Q: What does RPBE on r²SCAN geometries give for vacancy-mediated migration of In in hafnium carbide in Fm3̄m (substitutional on the Hf site, paired with V_Hf) (remark: not checked against measurements; a lower resting form isn't counted)?
A: The impurity–vacancy binding energy (positive if attractive) is 1.74 eV.

Q: What does RPBE on r²SCAN geometries give for vacancy-mediated migration of Bi in Ni₂Al₃ in P3̄m1 (begun from Bi on an Ni site and an Ni vacancy, lowest pair configuration with Bi relocated to an Al site) (remark: not checked against measurements; the host rearranges differently round the pair and the lone vacancy)?
A: The impurity–vacancy binding energy (positive if attractive) is 1.97 eV.

Task: estimate the optB86b-vdW on r²SCAN geometries result for vacancy-mediated migration of Pd in zirconium disilicide in Cmcm (replacing Si, paired with a vacancy on the Si sublattice, axis lengths c < a < b) (remark: not checked against measurements).
Answer: impurity–vacancy binding energy (positive if attractive) -0.23 eV

Q: What does optB86b-vdW on r²SCAN geometries give for vacancy-mediated migration of W in titanium monosilicide in Pnma (replacing titanium, paired with a titanium vacancy, with b < c < a) (remark: not checked against measurements)?
A: The impurity–vacancy binding energy (positive if attractive) is 0.27 eV.

Task: estimate the optB86b-vdW on r²SCAN geometries result for vacancy-mediated migration of Pt in ruthenium monosilicide in Pm3̄m (substitutional on the Si site, paired with V_Si) (remark: not checked against measurements).
Answer: impurity–vacancy binding energy (positive if attractive) 0.01 eV

Q: What does RPBE on r²SCAN geometries give for Na migration by the vacancy mechanism in ZrC in Fm-3m (on Zr's site, paired with a vacancy of Zr) (remark: not checked against measurements)?
A: The impurity–vacancy binding energy (positive if attractive) is 3.00 eV.

Q: What does PBEsol on r²SCAN geometries give for vacancy-mediated migration of Y in copper dialuminide in I4/mcm (substitutional on the Al site, paired with V_Al) (remark: not checked against measurements)?
A: The impurity–vacancy binding energy (positive if attractive) is 1.58 eV.

Task: estimate the r2SCAN result for vacancy-mediated migration of Ir in zirconium diboride in P6/mmm (substitutional on the Zr site, paired with V_Zr) (remark: not checked against measurements; may not be converged with the cell's size).
Answer: impurity–vacancy binding energy (positive if attractive) 0.56 eV

Q: What does r2SCAN give for vacancy-mediated migration of Ge in tantalum nitride in P6̄2m (substitutional on the Ta site, paired with V_Ta) (remark: not checked against measurements; may not be converged with the cell's size; a structure wasn't relaxed in its final electronic state)?
A: The impurity–vacancy binding energy (positive if attractive) is -0.29 eV.

Q: What does RPBE on r²SCAN geometries give for vacancy-mediated migration of Re in trinickel silicide in Pm3̄m (substitutional on the Ni site, paired with V_Ni) (remark: not checked against measurements)?
A: The impurity–vacancy binding energy (positive if attractive) is 0.18 eV.

Q: What does PBEsol on r²SCAN geometries give for vacancy-mediated migration of Mn in vanadium nitride in P6̄m2 (substitutional on the N site, paired with V_N) (remark: not checked against measurements)?
A: The impurity–vacancy binding energy (positive if attractive) is 0.45 eV.

Q: What does optB86b-vdW on r²SCAN geometries give for vacancy-mediated migration of Be in ruthenium aluminide in Pm3̄m (substitutional on the Ru site, paired with V_Ru) (remark: not checked against measurements)?
A: The impurity–vacancy binding energy (positive if attractive) is 0.27 eV.

Q: What does optB86b-vdW on r²SCAN geometries give for vacancy-mediated migration of Cu in niobium trialuminide in I4/mmm (substitutional on the Al site, paired with V_Al) (remark: not checked against measurements)?
A: The impurity–vacancy binding energy (positive if attractive) is -0.16 eV.

Task: estimate the RPBE on r²SCAN geometries result for Zr migration by the vacancy mechanism in NiAl in Pm-3m (starting from Zr on Ni's site and a vacancy of Ni, whose lowest pair has Zr moved to Al's site) (remark: not checked against measurements; the host rearranges differently round the pair and the lone vacancy).
Answer: impurity–vacancy binding energy (positive if attractive) 0.25 eV

Task: estimate the r2SCAN result for vacancy-mediated migration of Nb in platinum dialuminide in Fm3̄m (substitutional on the Al site, paired with V_Al) (remark: not checked against measurements).
Answer: impurity–vacancy binding energy (positive if attractive) 0.13 eV

Q: What does PBEsol on r²SCAN geometries give for Al migration by the vacancy mechanism in Pd2Si in P-62m (on Pd's site, paired with a vacancy of Pd) (remark: not checked against measurements)?
A: The impurity–vacancy binding energy (positive if attractive) is 0.14 eV.

Q: What does optB86b-vdW on r²SCAN geometries give for vacancy-mediated migration of K in tungsten carbide in P6̄m2 (substitutional on the W site, paired with V_W) (remark: not checked against measurements; may not be converged with the cell's size)?
A: The impurity–vacancy binding energy (positive if attractive) is 2.79 eV.

Q: What does r2SCAN give for vacancy-mediated migration of Ir in Nb₄N₃ in I4/mmm (substitutional on the Nb site, paired with V_Nb) (remark: not checked against measurements; the host rearranges differently round the pair and the lone vacancy)?
A: The impurity–vacancy binding energy (positive if attractive) is 0.65 eV.

Task: estimate the optB86b-vdW on r²SCAN geometries result for Na migration by the vacancy mechanism in NiSi2 in Fm-3m (on Si's site, paired with a vacancy of Si) (remark: not checked against measurements).
Answer: impurity–vacancy binding energy (positive if attractive) 0.08 eV

Task: estimate the optB86b-vdW on r²SCAN geometries result for vacancy-mediated migration of Na in IrAl in Pm3̄m (substitutional on the Al site, paired with V_Al) (remark: not checked against measurements; may not be converged with the cell's size).
Answer: impurity–vacancy binding energy (positive if attractive) -0.29 eV

Q: What does optB86b-vdW on r²SCAN geometries give for vacancy-mediated migration of Na in rhodium aluminide in Pm3̄m (substitutional on the Rh site, paired with V_Rh) (remark: not checked against measurements)?
A: The impurity–vacancy binding energy (positive if attractive) is 0.13 eV.

Task: estimate the RPBE on r²SCAN geometries result for Si migration by the vacancy mechanism in IrO2 in P42/mnm (on Ir's site, paired with a vacancy of Ir) (remark: not checked against measurements).
Answer: impurity–vacancy binding energy (positive if attractive) 0.02 eV

Q: What does r2SCAN give for Be migration by the vacancy mechanism in Ti3SiC2 in P63/mmc (on Si's site, paired with a vacancy of Si) (remark: not checked against measurements)?
A: The impurity–vacancy binding energy (positive if attractive) is -0.02 eV.

Task: estimate the optB86b-vdW on r²SCAN geometries result for vacancy-mediated migration of Y in titanium trialuminide in I4/mmm (substitutional on the Al site, paired with V_Al) (remark: not checked against measurements).
Answer: impurity–vacancy binding energy (positive if attractive) 0.56 eV

Task: estimate the RPBE on r²SCAN geometries result for vacancy-mediated migration of Ga in Ti₂AlN in P6₃/mmc (substitutional on the Al site, paired with V_Al) (remark: not checked against measurements).
Answer: impurity–vacancy binding energy (positive if attractive) 0.06 eV

Task: estimate the PBEsol on r²SCAN geometries result for vacancy-mediated migration of Ge in tantalum hemicarbide in P3̄m1 (substitutional on the Ta site, paired with V_Ta) (remark: not checked against measurements).
Answer: impurity–vacancy binding energy (positive if attractive) 1.39 eV

Task: estimate the RPBE on r²SCAN geometries result for vacancy-mediated migration of vanadium in niobium carbide in Fm3̄m (substitutional on the Nb site, paired with V_Nb) (remark: not checked against measurements; the ideal crystal is unstable in this method).
Answer: impurity–vacancy binding energy (positive if attractive) 0.04 eV

Q: What does optB86b-vdW on r²SCAN geometries give for vacancy-mediated migration of Re in molybdenum disilicide in I4/mmm (substitutional on the Mo site, paired with V_Mo) (remark: not checked against measurements; may not be converged with the cell's size; a structure wasn't relaxed in its final electronic state)?
A: The impurity–vacancy binding energy (positive if attractive) is 0.15 eV.

Task: estimate the r2SCAN result for vacancy-mediated migration of Bi in dititanium nitride in P4₂/mnm (substitutional on the Ti site, paired with V_Ti) (remark: not checked against measurements; the host rearranges differently round the pair and the lone vacancy).
Answer: impurity–vacancy binding energy (positive if attractive) 2.91 eV

Task: estimate the RPBE on r²SCAN geometries result for vacancy-mediated migration of Ge in titanium carbide in Fm3̄m (substitutional on the C site, paired with V_C) (remark: not checked against measurements).
Answer: impurity–vacancy binding energy (positive if attractive) 0.09 eV

Task: estimate the RPBE on r²SCAN geometries result for vacancy-mediated migration of Pt in cobalt disilicide in Fm3̄m (begun from Pt on an Si site and an Si vacancy, lowest pair configuration with Pt relocated to an Co site) (remark: not checked against measurements; a structure wasn't relaxed in its final electronic state; the host rearranges differently round the pair and the lone vacancy).
Answer: impurity–vacancy binding energy (positive if attractive) 0.87 eV

Task: estimate the r2SCAN result for vacancy-mediated migration of Cr in ditungsten carbide in P3̄1m (substitutional on the W site, paired with V_W) (remark: not checked against measurements).
Answer: impurity–vacancy binding energy (positive if attractive) 0.08 eV